Calculations on MoSTe in R3m with TASK yield a CBM effective mass of 0.58 mₑ.

With DFT (PBE), we obtain for NaLiGa2Se4 in C2221 (+1.5% strain along [010], no Poisson relaxation) a CBM effective mass of 0.26 mₑ.

With mBJ, we obtain for SnGeS4 in I-4 (+2.4% strain along [100], no Poisson relaxation) a CBM effective mass of 0.58 mₑ.

Calculations on BaSrHf2O6 in P4/mmm (biaxially strained by +1.5% in the (110) plane) with DFT (PBEsol) yield a CBM effective mass of 0.46 mₑ.

With DFT (r2SCAN), we obtain for ScAlO3 in R-3c (under 10 GPa) a CBM effective mass of 2.23 mₑ.

Calculations on Cu2GaScO4 in P-3m1 with DFT (r2SCAN) yield a CBM effective mass of 0.50 mₑ.

With rev-vdW-DF2, we obtain for InAlSeTe in P3m1 (biaxially strained by +0.8% in the (0001) plane) a CBM effective mass of 0.11 mₑ.

Calculations on In2B4N3P3 in Amm2 (under 2 GPa) with PBE+D3(BJ) yield a CBM effective mass of 0.53 mₑ.

With DFT (LDA), we obtain for ScAl5N6 in R3 (biaxially strained by +1% in the (11-20) plane) a CBM effective mass of 0.84 mₑ.

Calculations on Al2GaAs3 in I-4m2 (+3% biaxial strain in the (110) plane) with SCAN yield a CBM effective mass of 0.09 mₑ.

With DFT (PBEsol), we obtain for PbAl2S4 in Cccm (-2% biaxial strain in the (001) plane) a CBM effective mass of 0.47 mₑ.

With DFT (PBE), we obtain for Mg4SnSiO8 in F-43m (-1.5% biaxial strain in the (001) plane) a CBM effective mass of 0.33 mₑ.

With PBEsol+D3, we obtain for CaSrO4 in I422 a CBM effective mass of 0.74 mₑ.

Calculations on KLaZr2O6 in P4/mmm with AM05 yield a CBM effective mass of 0.58 mₑ.

Calculations on RuAs2 in Pnnm (cell parameters taken from RuP2) with DFT (PBE) (remark: doubtful: the gap is so narrow that the bands may be inverted) yield a CBM effective mass of 0.65 mₑ.

Calculations on Mo2Se3Te in P3m1 (biaxially strained by +0.8% in the (0001) plane) with rev-vdW-DF2 (remark: doubtful) yield a CBM effective mass of 0.73 mₑ.